Calculated properties

Within DFT-r2SCAN, Sr on Hf's site next to interstitial Cu in monoclinic HfO2 (P21/c) (charge -1, atom: O with 2 Hf at 2.00 to 2.11 Å, 1 Cu at 2.05 Å and 1 Sr at 2.35 Å, 2.1 Å from the defect) is found to have a Bader charge of O (ground state) of -1.28 e and a change in the Bader charge of O (from the perfect crystal) of 0.02 e.